Simulation summary

## cubic yttrium oxide, O-site vacancy, charge -1, spin 1/2, about C1 symmetry, nucleus: Y with 5 O at 2.23 to 2.33 Å, 3.55 Å from the atom with the most spin
r2SCAN on HSE06 geometries results
remark: hardly checked against measurements for such a metal; the orbital term is left out, and may be large; the isotropic part lacks core polarization
⁸⁹Y isotropic hyperfine coupling constant: 19.0 MHz
A_dip(⁸⁹Y) (A∥ = A_iso + 2A_dip): 2.19 MHz